Simulation summary

* [CrO2(C3H3O4)(OH)](aq), tetrahedral, singlet, ligand bound by 1 carboxyl O, protonated at carboxyl O; ligand, in any protonation state: malonate: B3LYP-D4/C-PCM with no outer waters O-H bond length of the most positive H 0.979 Å, zero-point energy 226.5 kJ/mol, coordination number of Cr 4